First-principles data

OH-terminated amorphous MoO<sub>3</sub> (4.1 groups/nm², a model for natively oxidized Mo) relative to OH-terminated amorphous SiO<sub>2</sub> (4.1 groups/nm²), initial uptake of tricarbonyl(trimethylenemethane)ruthenium after the inhibitor 3-hexyne (100 Pa; a full layer wherever it stays), 10 Pa precursor partial pressure
functional: transition-state theory on optB88-vdW//r2SCAN+rVV10 (no better than guessing on published processes)
remark: r2SCAN+rVV10 missed its lab check on sticking probabilities; first steps on ideal surfaces, not a film's selectivity; one patch of a glass that a learned potential made; the limits are for a further step that takes 1 s or no time; the reference surface relaxed to a lower form; the slab has a lower form; this approach missed its lab check on selectivity; uptake on oxidised Mo is rough
lower limit of log10 of the uptake rate on oxidised Mo over that on SiO2 (250 °C): -11.3
lower limit of log10 of the uptake rate on oxidised Mo over that on SiO2 (350 °C): -9.3
upper limit of log10 of the uptake rate on oxidised Mo over that on SiO2 (250 °C): -9.1
upper limit of log10 of the uptake rate on oxidised Mo over that on SiO2 (350 °C): -5.3